{"compound": "WS2 multilayer of 6 layers in AbA CaC AbA CaC AbA BcB order", "system": "stacking order: bottom → top, anions: uppercase", "method": "DFT (LDA)", "remark": "not checked against measurements", "fixed lattice constant (a = a_monolayer) [Å]": 3.131, "electrostatic potential offset between vacuum plateaus (top minus bottom) [mV]": -79.1, "out-of-plane 2D polarization (positive upward) [pC/m]": -0.700}
{"compound": "parallel-stacked heterobilayer of CdCl2 on GaSe sliding from the AbbA BcA to the AbbA CaB configuration", "system": "stacking listed bottom to top, anions in uppercase, layers strained to a common in-plane lattice constant", "method": "rev-vdW-DF2", "remark": "not checked against measurements", "lattice parameter [Å]": 3.798, "shift in the vacuum electrostatic potential step, Δ(V_above − V_below) [mV]": 4.8, "switchable out-of-plane polarization P_2D (half the absolute change in dipole per area) [pC/m]": 0.021}